Compound; Space group; System; Method; Remark; Result
gas-phase dissociation Pt(CO)3(py)⁺ → Pt(CO)2(py) + CO⁺; -; py: pyridine; ωB97M-V//ωB97X-D3(BJ); not checked against measurements; dissociation energy at 0 K 7.85 eV
HfZrO4; P-1; interstitial Co, an ordered alloy, with the pure elements as reservoirs; HSE06; "a lower state may be missing; a hybrid suits this metal reservoir poorly; not checked against measurements"; "defect formation energy at mid-gap 1.14 eV; equilibrium charge state for a mid-gap Fermi level 2 e; defect formation energy of the +3 charge state for EF at the valence band edge -5.51 eV; defect formation energy of the +2 charge state for EF at the valence band edge -4.31 eV; defect formation energy of the +1 charge state for EF at the valence band edge -1.23 eV; defect formation energy of the 0 charge state for EF at the valence band edge 3.29 eV"
clean GaN (10-10) facet; -; "reaction PH3(g) → PH2* + H* (dissociative adsorption; PH2 goes to the Ga atom and H to the N atom) at two top atoms that face each other across a trough (bare Ga and bare N), periodic surface cell, 1.32 nm²"; transition-state theory on ωB97M-V//r2SCAN+rVV10; r2SCAN+rVV10 missed its lab check on barriers; "base-10 logarithm of the rate constant (s⁻¹) at 700 °C, with the adsorbed state as the initial state 11.3; base-10 logarithm of the rate constant (s⁻¹) at 900 °C, with the adsorbed state as the initial state 11.6; base-10 logarithm of the rate constant (s⁻¹) at 1100 °C, with the adsorbed state as the initial state 11.8"
gaseous AsOI2; -; name: diiodooxoarsenic; binary-encounter-Bethe (BEB) theory on G0W0 levels//ωB97X-D3(BJ); not checked against measurements; "Maxwellian electron-impact ionization rate coefficient at Te = 2 eV 6.4e-16 m³/s; Maxwellian electron-impact ionization rate coefficient at Te = 3 eV 4.9e-15 m³/s; Maxwellian electron-impact ionization rate coefficient at Te = 5 eV 2.9e-14 m³/s; Maxwellian electron-impact ionization rate coefficient at Te = 10 eV 1.3e-13 m³/s"